DFT results

compound; space group; functional; result
Y2GeSi2; Immm; r²SCAN; "main component V_zz of the EFG tensor at Y 2.30 ×10²¹ V/m²; EFG asymmetry parameter η at the Y site 0.64; main component V_zz of the EFG tensor at Ge -16.3 ×10²¹ V/m²; EFG asymmetry parameter η at the Ge site 0.75; Ge quadrupolar coupling constant C_Q (absolute value) 77.3 MHz; highest zero-field quadrupole resonance frequency of the Ge nuclei 12.3 MHz"
Rb2CdFeCl6; No. 12; r2SCAN+U+rVV10; "main component V_zz of the EFG tensor at Cd 1.57 ×10²¹ V/m²; EFG asymmetry parameter η at the Cd site 0.90"